Simulation summary

At the PBE level, Ba3ZrNb2O9 (space group P-3m1) shows an average volume per atom of 14.3 Å³/atom.
According to mBJ, MgCd2Zn3O6 (space group Cm) (+2.4% biaxial strain in the (100) plane) has a calculated smallest valence-to-conduction band gap at the same k-point of 2.255 eV.
According to PBE, GaIn3O6 (space group Cm) (+2.4% biaxial strain in the (001) plane) has an a of 11.91 Å, a lattice constant b of 3.378 Å, a unit-cell edge length c of 7.181 Å, a ρ of 6.163 g/cm3, a mean nearest-neighbour distance of 2.033 Å and a shortest In–X distance (X in the first shell) of 2.056 Å.
At the rev-vdW-DF2 level, Ge8SSe7 (space group Pm) shows a hole effective mass mh* harmonically averaged over directions of 0.407 m_0.
According to PET-OMAD-S (machine-learned potential), MoSnTe4 (space group P3m1, trigonal) (remark: doubtful: it includes the strain energy of another functional's geometry) has an E_f of 0.00 eV/atom.
According to rSCAN, RuNbO4 (space group Cmmm) has a calculated band-gap energy of 0.00 eV.
At the PBEsol level, HfCoSi (space group F-43m, cubic) shows an elastic stiffness c12 of 116.6 GPa, an elastic stiffness c44 of 38.22 GPa and a largest single-site spin moment (m_max) of 0.414 Bohr magnetons.
At the PBEsol level, TaWMoC3 (space group R3) shows a ρλ along the c-axis of 11.40 10⁻¹⁶ Ω m².
At the SevenNet-0 (machine-learned potential) level, TiNbCrN3 (space group P3m1, trigonal) shows an E_f of -1.01 eV/atom.
At the PBE+U level, BaCa2V6O15 (space group P1, triclinic) shows an average volume per atom of 12.4 Å³/atom.
At the PBE0 level, CsCuBr3 (cesium copper tribromide) (space group C2221, orthorhombic) (biaxially strained by -1.5% in the (010) plane) shows a calculated smallest valence-to-conduction band gap at the same k-point of 1.355 eV.
At the r2SCAN level, NbZr2TiO8 (space group I-4, tetragonal) (remark: doubtful: it includes the strain energy of another functional's geometry) shows an E_f of -3.33 eV/atom.